DFT results

Calculations on Rb2CdI4 (space group I4/mmm, tetragonal) with PET-MAD-S 1.6 (machine-learned potential) yield a single-crystal elastic constant C44 of 0.83 GPa, a largest normal-mode wavenumber at the simulation cell's Brillouin-zone center of 115.8 1/cm and a VRH Poisson's ratio of 0.364.
With revPBE, we obtain for InGaAlAs3 (space group P3m1, trigonal) (remark: doubtful) a single-crystal elastic constant C44 of 28.15 GPa, a VRH Poisson's ratio of 0.260, a Vickers hardness (empirical model) of 4.622 GPa, an aggregate compressional wave velocity VP of 4.557 km s⁻¹, a polycrystalline transverse sound velocity of 2.596 km s⁻¹ and a θD from the mean sound velocity of 287.8 K.
With PET-MAD-S 1.6 (machine-learned potential), we obtain for InAlNSb (space group R3m) a single-crystal elastic constant C44 of 23.76 GPa.
Calculations on Mg2InGa3O8 (space group R-3m, rhombohedral) with DFT (PBEsol) yield a single-crystal elastic constant C44 of 63.24 GPa, a VRH Poisson's ratio of 0.308, an aggregate compressional wave velocity VP of 6.965 km s⁻¹, a polycrystalline transverse sound velocity of 3.667 km s⁻¹ and a θD from the mean sound velocity of 548.2 K.
Calculations on GaAlAsSb (space group R3m, rhombohedral) with DFT (PBEsol) (remark: doubtful) yield a single-crystal elastic constant C44 of 29.20 GPa, a VRH Poisson's ratio of 0.279, a Vickers hardness (empirical model) of 4.554 GPa, an aggregate compressional wave velocity VP of 4.584 km s⁻¹, a polycrystalline transverse sound velocity of 2.537 km s⁻¹ and a θD from the mean sound velocity of 284.1 K.
Calculations on Zr2BC (space group R-3m) with PET-OMat-S (machine-learned potential) yield a single-crystal elastic constant C44 of 131.0 GPa, a VRH Poisson's ratio of 0.269, an aggregate compressional wave velocity VP of 7.115 km s⁻¹, a polycrystalline transverse sound velocity of 3.998 km s⁻¹ and a θD from the mean sound velocity of 551.7 K.
With Stillinger-Weber (force field), we obtain for HgZnS2 (space group P3m1, trigonal) a single-crystal elastic constant C44 of 22.89 GPa, a VRH Poisson's ratio of 0.354, an aggregate compressional wave velocity VP of 4.497 km s⁻¹, a polycrystalline transverse sound velocity of 2.138 km s⁻¹ and a θD from the mean sound velocity of 254.4 K.
Calculations on zircon-type ThSiO4 with DFT (r2SCAN) yield a single-crystal elastic constant C44 of 63.90 GPa, a VRH Poisson's ratio of 0.347, an aggregate compressional wave velocity VP of 6.226 km s⁻¹, a polycrystalline transverse sound velocity of 3.014 km s⁻¹ and a θD from the mean sound velocity of 423.7 K.